Simulation summary

Task: estimate the RPBE//rev-vdW-DF2 result for the reaction Mo(N(CH3)2)3* → Mo(N(CH3)2)2* + N(CH3)2* on Mo(110).
Answer: activation energy from the adsorbed reactant 0.50 eV

Task: estimate the rev-vdW-DF2 result for the reaction Ru(dmbd)(CO)3* → Ru(CH3C(CH)C(CH2)CH3)(CO)3* + H* on Ru(0001) precovered with 0.6 dmbd per nm² (1.59 nm² cell, dmbd: 2,3-dimethylbutadiene) (remark: DFT didn't follow the whole path).
Answer: C–H distance in the transition state, breaking bond 1.56 angstrom, imaginary frequency of the transition state (magnitude, rigid slab) 839 1/cm and net Bader charge of the adsorbate at the transition state -1.44 e

Q: What does r2SCAN+rVV10 give for HF adsorbed on chlorinated monoclinic HfO2(-111), with 2.3 terminal Cl and 6.9 bridging Cl per nm² (coverage 0.76 per nm², intact) (remark: at best metastable, as a reacted form is lower in r2SCAN+rVV10)?
A: The net Bader charge of the adsorbate is -0.05 e and the E_vac(after adsorption) − E_vac(before adsorption) is 0.18 eV.

Task: estimate the HSE06 (relaxed in HSE06) + transition-state theory with r2SCAN prefactors result for a-Ga-Zn-O (Ga:Zn = 2:1) containing an H_i defect (168-atom model no. 3) (remark: a learned potential made the glass; the activation energy is too high, to judge by measurements).
Answer: log10 D (cm²/s) at 100 °C, E_F at the CBM, with trapping in charge state -1 -19.0, log10 D (cm²/s) at 200 °C, E_F at the CBM, with trapping in charge state -1 -15.3, log10 D (cm²/s) at 300 °C, E_F at the CBM, with trapping in charge state -1 -13.0 and log10 D (cm²/s) at 400 °C, E_F at the CBM, with trapping in charge state -1 -11.3